Calculations on the (010) surface of HfSiO4 [Cmmm] (13.0 Å film) with SCAN yield an electron affinity of 5.64 eV.
Calculations on the (001) facet of ordered Sc0.8In0.2N [I4/m] (6.8-Å-thick slab) with r2SCAN+rVV10 yield an electron affinity of 2.54 eV.
Calculations on the (101) facet of rutile TiO2 (5.0-Å-thick slab) with DFT (PBEsol) yield an electron affinity of 4.44 eV. Experiment gives TiO2 (rutile, P42/mnm) an electron affinity of 4 eV (single crystal, vacuum-reduced n-type, derived using Au work function 4.9 eV, Au Schottky barrier height).
With DFT (PBEsol), we obtain for the (001) facet of LiScTe4 [P21/c] (13.9-Å-thick slab) an electron affinity of 4.40 eV.
With PBE+D3(BJ), we obtain for the (010) facet of In2AlPAs2 [Cm] (8.3-Å-thick slab) an electron affinity of 3.94 eV.
Calculations on the (100) facet of ordered AlP0.5As0.5 [Pmn21] (5.9-Å-thick slab) with HSEsol yield an electron affinity of 5.05 eV.
With DFT (r2SCAN), we obtain for the (010) facet of ordered In0.6Al0.4P0.4As0.6 [Cm] (4.1-Å-thick slab) an electron affinity of 3.55 eV.
Calculations on the (11-20) facet of SnCdSeTe [R3m] (4.3-Å-thick slab) with DFT (PBE) yield an electron affinity of 3.37 eV.
Calculations on a free-standing 2D crystal of r-BN (thickness of 4 layers) with HSE06@PBE (remark: doubtful) yield an electron affinity of 1.32 eV. Experimentally, BN (cubic, F-43m) has an electron affinity of -0.3 eV.
With DFT (PBEsol), we obtain for the (100) facet of SnSi2Ge3 [I-4m2] (H-terminated 6.1 Å slab) an electron affinity of 3.47 eV.
With DFT (PBE), we obtain for the (001) facet of ZnWO4 [P2/c] (10.0-Å-thick slab) an electron affinity of 4.45 eV.
With DFT (PBEsol), we obtain for the (010) facet of ordered In0.5Ga0.5P0.25As0.75 [Cm] (8.2-Å-thick slab) an electron affinity of 3.95 eV.
With PBE0@PBE, we obtain for a free-standing 2D crystal of 2H-WTe2 (thickness of 2 layers) an electron affinity of 3.09 eV.
With DFT (LDA), we obtain for the (11-20) facet of ordered PbS0.6Te0.4 [R-3m] (4.3-Å-thick slab) an electron affinity of 3.65 eV.
With PBE0@PBE, we obtain for the (010) facet of LaYO3 [P21/m] (5.7-Å-thick slab) an electron affinity of 0.81 eV.
Calculations on the (10-10) facet of 2H-SiC (H-terminated 8.0 Å slab) with rSCAN yield an electron affinity of 1.81 eV.
Calculations on the (110) facet of rock-salt LiCl (16.1-Å-thick slab) with DFT (LDA) yield an electron affinity of 1.73 eV.
With DFT (r2SCAN), we obtain for a free-standing 2D crystal of ZrSe3 an electron affinity of 4.71 eV.
Calculations on the (11-20) surface of AgInS2 [R-3m] (7.6 Å film) with HSE06@PBE yield an electron affinity of 3.62 eV.
With DFT (LDA), we obtain for a free-standing 2D crystal of ordered Hf0.8Ti0.2S2 [C2/m] (thickness of 2 layers) an electron affinity of 5.86 eV.
With revPBE+D3(BJ), we obtain for the (11-20) surface of α-Mg3Bi2 [P-3m1] (9.4 Å film) an electron affinity of 3.68 eV.
Calculations on the (11-20) facet of w-InN (5.3-Å-thick slab) with DFT (PBE) yield an electron affinity of 4.61 eV. Measurements on InN (P63mc) find an electron affinity of 5.8 eV (approximate value).
With DFT (r2SCAN), we obtain for the (11-20) facet of CuInSe2 [R3m] (4.1-Å-thick slab) an electron affinity of 3.88 eV. When CuInSe2 (chalcopyrite, I-42d) is measured, the electron affinity is 4.58 eV (300 K).
With rev-vdW-DF2, we obtain for a free-standing 2D crystal of ordered GeS0.5Se0.5 [P21/m] (number of layers: 1) an electron affinity of 3.48 eV.
Calculations on the (010) surface of RbKLa2Te4 [C2/m] (7.1 Å film) with vdW-DF-cx yield an electron affinity of 2.74 eV.
Calculations on the (11-20) facet of greenockite (CdS) (6.2-Å-thick slab) with DFT (PBEsol) yield an electron affinity of 4.05 eV. In experiments on CdS (P63mc), the electron affinity is 4.5 eV (n-type).
Calculations on the (001) surface of scheelite-type PbWO4 [I41/a] (8.9 Å film) with MS2 yield an electron affinity of 4.03 eV.
Calculations on a free-standing 2D crystal of MoSeTe [R3m] (thickness of 3 layers) with DFT (LDA) (remark: doubtful) yield an electron affinity of 3.64 eV.
With revPBE, we obtain for the (100) facet of orthorhombic ZnGeN2 (8.3-Å-thick slab) an electron affinity of 4.31 eV.
Calculations on a Sn-on-Bi substitution (Sn_Bi) in a sheet of BiSbS3 (on 1 of 4 sublattice sites) with LAK yield an electron affinity of 5.49 eV.
With HSE06@PBE, we obtain for the (0001) surface of Ga2Se3 [P6122] (9.6 Å film) an electron affinity of 4.23 eV.
With r2SCAN+SOC, we obtain for the (111) surface of antifluorite Li2Se [Fm-3m] (17.4 Å film) an electron affinity of 1.08 eV.